[r2SCAN] NbZn in Pm-3m: theoretical electronic band gap = 0.00 eV
[r2SCAN] GeReO4 in I4_1md: largest atomic magnetic moment = 1.31 μ_B, saturation magnetic polarisation J_s = 0.00 T, FM stabilisation energy against the most favourable competing order = -212 meV per magnetic atom
[r2SCAN] BaSn4AsTe4 in R-3m: theoretical electronic band gap = 0.00 eV
[r2SCAN] Ca2Ni3Ge in R-3m: magnetic moment = 0.00 μ_B/atom
[r2SCAN] Pd3AgCd4 in P4/mmm, NSP calculation: modulus of rigidity = 32 GPa, elastic modulus (E) = 87 GPa
[PET-MAD, in a cluster expansion on structures that the potential relaxed and DFT didn't] Rh2CuGa in Fm-3m, pair: Cu Ga: order–disorder T_c (MLIP cluster expansion) = 1288 K, complete disordering temperature (MLIP-based cluster expansion) = 1350 K, cluster-expansion antisite content at 1000 K based on a machine-learning force field = 4.8 %, chemical ordering energy from a cluster expansion fitted to a machine-learning potential = 39 meV/atom
[HSE06] NaBa4Sb3O12 in Im-3m: theoretical electronic band gap = 3.70 eV
[r2SCAN+U+rVV10] CrVO5 in P4/n: mass density = 3.62 g/cm³, energy above the lowest-energy combination of other phases = 41 meV/atom
[r2SCANh] BaZn(CO3)2 in P2_1/m: theoretical minimum direct band gap = 5.63 eV, mass density = 4.47 g/cm³, energy above the lowest-energy combination of other phases = 42 meV/atom
[r2SCAN] YbMgSn in Pnma: E_f = -0.62 eV atom⁻¹
[r2SCAN] Mg3Fe2H14 in Pm: magnetic moment = 0.00 μ_B/atom
[r2SCAN+U] Ca4Fe6O13 in I-43m: theoretical minimum direct band gap = 3.63 eV